[PBEsol on r2SCAN+rVV10 geometries] short-circuited Pt(001)/PbZr0.5Ti0.5O3(001)/Pt(001) capacitor with a tetragonal P4mm film, 17 cation planes thick, ending in (Zr,Ti)O2, ordered alloy, fcc Pt strained to fit the film, abrupt single-domain model (remark: the same calculation in HSE06 missed its lab check): electron Schottky barrier height with polarization pointing away from the interface = 1.22 eV, n-type SBH (polarization into the interface) = 0.82 eV, hole Schottky barrier height with polarization pointing away from the interface = 1.18 eV, E_F − E_V at the interface that the polarisation points towards = 1.58 eV
[LDA on r2SCAN+rVV10 geometries] Pca2_1 ZrO2(111) ferroelectric capacitor with Si-terminated NiSi2(111) electrodes under short-circuit boundary conditions, t_FE = 6 cation layers, NiSi2 (fluorite type) strained to match the FE, single domain, abrupt electrode/FE interfaces, P = 0 for cubic fluorite (remark: the same calculation in HSE06 missed its lab check; the electrode is strained by up to 5.6%): electron Schottky barrier height with polarization pointing away from the interface = 0.62 eV, n-type SBH (polarization into the interface) = 0.97 eV, hole Schottky barrier height with polarization pointing away from the interface = 3.18 eV, E_F − E_V at the interface that the polarisation points towards = 2.83 eV
[HSE06 band edges on the r2SCAN+rVV10 line-up] a shorted capacitor of wurtzite Al0.67Sc0.33N (0001) between Ir-ended IrAl(001) electrodes, 8 cation planes thick, ordered alloy with zigzag chains of the rarer cation, CsCl-type IrAl strained to fit the film, abrupt single-domain model (remark: this method missed its lab check; the electrode is strained by up to 5.7%): electron Schottky barrier height with polarization pointing away from the interface = 2.07 eV, n-type SBH (polarization into the interface) = 1.61 eV, hole Schottky barrier height with polarization pointing away from the interface = 2.02 eV, E_F − E_V at the interface that the polarisation points towards = 2.49 eV
[PBEsol on r2SCAN+rVV10 geometries] a shorted capacitor of tetragonal (P4mm) PbTiO3 (001) between Co-ended CoAl(001) electrodes, 17 cation planes thick, ending in PbO, CsCl-type CoAl strained to fit the film, abrupt single-domain model (remark: the same calculation in HSE06 missed its lab check; sensitive to spin; carriers spilled into the film in r2SCAN+rVV10, so barriers and fields reflect a pinned band edge, not the interface): electron Schottky barrier height with polarization pointing away from the interface = 0.55 eV, n-type SBH (polarization into the interface) = -0.18 eV, hole Schottky barrier height with polarization pointing away from the interface = 1.12 eV, E_F − E_V at the interface that the polarisation points towards = 1.86 eV
[TASK on r2SCAN+rVV10 geometries] shorted SrRuO3(001)/BaTiO3(001)/SrRuO3(001) MFM stack (tetragonal P4mm ferroelectric, SrO electrode termination), monodomain ferroelectric of 21 cation planes with TiO2 terminations, cubic-perovskite-type SrRuO3 epitaxially strained to it, atomically sharp interfaces (remark: the same calculation in HSE06 missed its lab check): electron Schottky barrier height with polarization pointing away from the interface = 1.40 eV, n-type SBH (polarization into the interface) = 0.44 eV, hole Schottky barrier height with polarization pointing away from the interface = 1.20 eV, E_F − E_V at the interface that the polarisation points towards = 2.17 eV
[PBEsol with a finer k-mesh on r2SCAN+rVV10 geometries] shorted MIM structure with rhodium-terminated RhAl(001) plates and a (001)-oriented P4mm BaTiO3 insulator, 16 cation planes thick, ending in TiO2 below and BaO above, CsCl-type RhAl strained to fit the film, abrupt single-domain model, polarized toward the top interface, reached by spontaneous reversal from the opposite polarity (remark: the same calculation in HSE06 missed its lab check; the electrode is strained by up to 5.7%; a band edge may be pinned at the Fermi level): electron Schottky barrier height with polarization pointing away from the interface = 0.26 eV, n-type SBH (polarization into the interface) = 0.44 eV, hole Schottky barrier height with polarization pointing away from the interface = 1.57 eV, E_F − E_V at the interface that the polarisation points towards = 1.39 eV
[PBEsol with a finer k-mesh on r2SCAN+rVV10 geometries] a shorted capacitor of wurtzite GaN (0001) between O-ended RuO2(101) electrodes, 8 cation planes thick, rutile RuO2 strained to fit the film, single domain (remark: the same calculation in HSE06 missed its lab check; the electrode is strained by up to 5.2%; an electrode reconstructed; an interface reacted; in GaN, electron barriers came out too high and hole barriers too low): electron Schottky barrier height with polarization pointing away from the interface = 1.33 eV, n-type SBH (polarization into the interface) = 0.62 eV, hole Schottky barrier height with polarization pointing away from the interface = 0.62 eV, E_F − E_V at the interface that the polarisation points towards = 1.33 eV
[HSE06 band edges on the r2SCAN+rVV10 line-up] a shorted capacitor of tetragonal (P4mm) PbTiO3 (001) between Ni-ended NiAl(001) electrodes, 17 cation planes thick, ending in TiO2, CsCl-type NiAl strained to fit the film, abrupt single-domain model (remark: this method missed its lab check; carriers spilled into the film in r2SCAN+rVV10, so barriers and fields reflect a pinned band edge, not the interface): electron Schottky barrier height with polarization pointing away from the interface = 1.16 eV, n-type SBH (polarization into the interface) = 0.03 eV, hole Schottky barrier height with polarization pointing away from the interface = 1.72 eV, E_F − E_V at the interface that the polarisation points towards = 2.85 eV
[TASK on r2SCAN+rVV10 geometries] short-circuited TaC(111)/HfO2(001)/TaC(111) capacitor with a polar Pca2_1 film and Ta-terminated electrodes, 8-cation-layer film, NaCl-type TaC coherently strained to it, single domain, atomically abrupt interfaces, cubic fluorite as the polarization reference (remark: the same calculation in HSE06 missed its lab check): electron Schottky barrier height with polarization pointing away from the interface = 1.82 eV, n-type SBH (polarization into the interface) = 2.47 eV, hole Schottky barrier height with polarization pointing away from the interface = 4.05 eV, E_F − E_V at the interface that the polarisation points towards = 3.40 eV
[RPBE on r2SCAN+rVV10 geometries] short-circuited Pt(001)/PbTiO3(001)/Pt(001) capacitor with a tetragonal P4mm film, 16 cation planes thick, ending in TiO2 below and PbO above, fcc Pt strained to fit the film, abrupt single-domain model, polarized away from the top interface (remark: the same calculation in HSE06 missed its lab check; a band edge is near the Fermi level in r2SCAN+rVV10, so carriers may spill into the film): electron Schottky barrier height with polarization pointing away from the interface = 1.02 eV, n-type SBH (polarization into the interface) = -0.03 eV, hole Schottky barrier height with polarization pointing away from the interface = 0.71 eV, E_F − E_V at the interface that the polarisation points towards = 1.76 eV
[LDA on r2SCAN+rVV10 geometries] orthorhombic (Pca2_1) HfO2(001) ferroelectric capacitor with Pd(111) electrodes at zero bias, single-domain film of 8 cation layers, sharp interfaces, fcc Pd electrodes strained to the film lattice, P relative to cubic fluorite (remark: the same calculation in HSE06 missed its lab check; the electrode is strained by up to 5.3%; an electrode reconstructed): electron Schottky barrier height with polarization pointing away from the interface = 2.43 eV, n-type SBH (polarization into the interface) = 2.80 eV, hole Schottky barrier height with polarization pointing away from the interface = 1.90 eV, E_F − E_V at the interface that the polarisation points towards = 1.54 eV
[HSE06 band edges on the r2SCAN+rVV10 line-up] short-circuited Rh(001)/KNbO3(001)/Rh(001) capacitor with a tetragonal P4mm film, 17 cation planes thick, ending in KO, fcc Rh strained to fit the film, abrupt single-domain model (remark: this method missed its lab check; a band edge is near the Fermi level in r2SCAN+rVV10, so carriers may spill into the film): electron Schottky barrier height with polarization pointing away from the interface = 1.04 eV, n-type SBH (polarization into the interface) = 0.39 eV, hole Schottky barrier height with polarization pointing away from the interface = 1.87 eV, E_F − E_V at the interface that the polarisation points towards = 2.52 eV
[r2SCAN+rVV10] short-circuited metal-insulator-metal stack (metal: Rh(111), insulator: wurtzite Al0.67Sc0.33N(0001)), single-domain ordered-alloy slab with 8 cation planes, minority cations forming zigzag chains, fcc rhodium strained to fit the slab, atomically abrupt interfaces (remark: the same calculation in HSE06 missed its lab check): electron Schottky barrier height with polarization pointing away from the interface = 1.77 eV, n-type SBH (polarization into the interface) = 1.83 eV, hole Schottky barrier height with polarization pointing away from the interface = 1.53 eV, E_F − E_V at the interface that the polarisation points towards = 1.47 eV
[PBEsol with a finer k-mesh on r2SCAN+rVV10 geometries] short-circuited WN(0001)/HfO2(111)/WN(0001) capacitor with a polar Pca2_1 film and W-terminated electrodes, thickness 6 cation planes, NiAs-structured WN strained in plane to the ferroelectric, atomically sharp interfaces, monodomain, polarization with respect to the cubic fluorite phase (remark: the same calculation in HSE06 missed its lab check; the electrode is strained by up to 5.0%): electron Schottky barrier height with polarization pointing away from the interface = 1.39 eV, n-type SBH (polarization into the interface) = 2.04 eV, hole Schottky barrier height with polarization pointing away from the interface = 2.97 eV, E_F − E_V at the interface that the polarisation points towards = 2.32 eV
[PBEsol with a finer k-mesh on r2SCAN+rVV10 geometries] short-circuited Ag(001)/BaTiO3(001)/Ag(001) capacitor with a tetragonal P4mm film, 16 cation planes thick, ending in TiO2 below and BaO above, fcc Ag strained to fit the film, abrupt single-domain model, polarized toward the top interface (remark: the same calculation in HSE06 missed its lab check; carriers spilled into the film in r2SCAN+rVV10, so barriers and fields reflect a pinned band edge, not the interface): electron Schottky barrier height with polarization pointing away from the interface = -0.03 eV, n-type SBH (polarization into the interface) = -0.03 eV, hole Schottky barrier height with polarization pointing away from the interface = 1.86 eV, E_F − E_V at the interface that the polarisation points towards = 1.85 eV
[PBEsol with a finer k-mesh on r2SCAN+rVV10 geometries] (0001)-oriented wurtzite AlN between short-circuited (110)-oriented CoAl electrodes, 8 cation layers thick, CsCl-type CoAl strained to match the film, abrupt interfaces, single domain (remark: the same calculation in HSE06 missed its lab check): electron Schottky barrier height with polarization pointing away from the interface = 2.07 eV, n-type SBH (polarization into the interface) = 2.56 eV, hole Schottky barrier height with polarization pointing away from the interface = 2.16 eV, E_F − E_V at the interface that the polarisation points towards = 1.68 eV
[r2SCAN+rVV10] orthorhombic (Pca2_1) Hf0.5Zr0.5O2(001) ferroelectric capacitor with Mo(110) electrodes at zero bias, 8 cation planes thick, ordered alloy, bcc Mo strained to fit the film, abrupt single-domain model, polarization counted from cubic fluorite, with 1/2 O removed and 1/2 N added for each outermost cation at its top interface, polarized toward the top interface (remark: the same calculation in HSE06 missed its lab check): electron Schottky barrier height with polarization pointing away from the interface = 1.62 eV, n-type SBH (polarization into the interface) = 1.34 eV, hole Schottky barrier height with polarization pointing away from the interface = 3.01 eV, E_F − E_V at the interface that the polarisation points towards = 3.29 eV
[TASK on r2SCAN+rVV10 geometries] shorted parallel-plate capacitor made of (0001)-oriented WZ AlN and (101)-oriented, oxygen-terminated RuO2 electrodes, film thickness 8 cation planes, misfit strain taken up by rutile RuO2, no domain walls (remark: the same calculation in HSE06 missed its lab check; an electrode reconstructed; an interface reacted): electron Schottky barrier height with polarization pointing away from the interface = 5.05 eV, n-type SBH (polarization into the interface) = 3.58 eV, hole Schottky barrier height with polarization pointing away from the interface = 0.92 eV, E_F − E_V at the interface that the polarisation points towards = 2.39 eV
[RPBE on r2SCAN+rVV10 geometries] (001)-oriented o-HfO2 (Pca2_1) between two shorted SrVO3(001) electrodes terminated by VO2 planes, 8 cation planes thick, cubic perovskite SrVO3 strained to fit the film, abrupt single-domain model, polarization counted from cubic fluorite (remark: the same calculation in HSE06 missed its lab check; the electrode is strained by up to 7.2%; an electrode reconstructed; sensitive to spin): electron Schottky barrier height with polarization pointing away from the interface = 2.32 eV, n-type SBH (polarization into the interface) = 2.90 eV, hole Schottky barrier height with polarization pointing away from the interface = 2.28 eV, E_F − E_V at the interface that the polarisation points towards = 1.70 eV
[PBEsol on r2SCAN+rVV10 geometries] orthorhombic (Pca2_1) Hf0.5Zr0.5O2(001) ferroelectric capacitor with Pt(111) electrodes at zero bias, 8 cation layers, ordered cation arrangement, fcc platinum pseudomorphic to the film, single ferroelectric domain, abrupt junctions, P relative to centrosymmetric cubic fluorite (remark: the same calculation in HSE06 missed its lab check; the electrode is strained by up to 5.7%; an electrode reconstructed): electron Schottky barrier height with polarization pointing away from the interface = 2.45 eV, n-type SBH (polarization into the interface) = 2.57 eV, hole Schottky barrier height with polarization pointing away from the interface = 1.57 eV, E_F − E_V at the interface that the polarisation points towards = 1.45 eV
[RPBE on r2SCAN+rVV10 geometries] short-circuited TiB2(0001)/Hf0.5Zr0.5O2(001)/TiB2(0001) capacitor with a polar Pca2_1 film and Ti-terminated electrodes, idealized single-domain stack with sharp interfaces, ordered alloy film of 8 cation planes, its in-plane lattice imposed on TiB2 (AlB2 prototype), polarization taken as the change from cubic fluorite (remark: the same calculation in HSE06 missed its lab check; a band edge is near the Fermi level in r2SCAN+rVV10, so carriers may spill into the film): electron Schottky barrier height with polarization pointing away from the interface = 0.71 eV, n-type SBH (polarization into the interface) = 0.17 eV, hole Schottky barrier height with polarization pointing away from the interface = 3.43 eV, E_F − E_V at the interface that the polarisation points towards = 3.97 eV
[spin-polarized r2SCAN+rVV10 on geometries relaxed without spin] shorted LaNiO3(001)/BaTiO3(001)/LaNiO3(001) MFM stack (tetragonal P4mm ferroelectric, NiO2 electrode termination), monodomain ferroelectric of 17 cation planes with BaO terminations, cubic-perovskite-type LaNiO3 epitaxially strained to it, atomically sharp interfaces (remark: the same calculation in HSE06 missed its lab check; sensitive to spin; a band edge is near the Fermi level in r2SCAN+rVV10, so carriers may spill into the film): electron Schottky barrier height with polarization pointing away from the interface = 2.21 eV, n-type SBH (polarization into the interface) = 1.45 eV, hole Schottky barrier height with polarization pointing away from the interface = 0.00 eV, E_F − E_V at the interface that the polarisation points towards = 0.75 eV
[RPBE on r2SCAN+rVV10 geometries] short-circuited metal-insulator-metal stack (metal: W(110), insulator: wurtzite Al0.67Sc0.33N(0001)), bcc tungsten constrained to the film's in-plane cell, ordered alloy 8 cationic layers thick with minority cations along zigzag chains, one domain, sharp interfaces (remark: the same calculation in HSE06 missed its lab check): electron Schottky barrier height with polarization pointing away from the interface = 0.85 eV, n-type SBH (polarization into the interface) = 1.34 eV, hole Schottky barrier height with polarization pointing away from the interface = 2.16 eV, E_F − E_V at the interface that the polarisation points towards = 1.67 eV
[spin-polarized r2SCAN+rVV10 on geometries relaxed without spin] short-circuited VN(001)/PbTiO3(001)/VN(001) heterostructure with PbTiO3 in the tetragonal P4mm phase, 17 cation planes thick, ending in PbO, rock-salt VN strained to fit the film, abrupt single-domain model (remark: the same calculation in HSE06 missed its lab check; the electrode is strained by up to 5.3%; carriers spilled into the film in r2SCAN+rVV10, so barriers and fields reflect a pinned band edge, not the interface): electron Schottky barrier height with polarization pointing away from the interface = -0.10 eV, n-type SBH (polarization into the interface) = -0.03 eV, hole Schottky barrier height with polarization pointing away from the interface = 2.16 eV, E_F − E_V at the interface that the polarisation points towards = 2.08 eV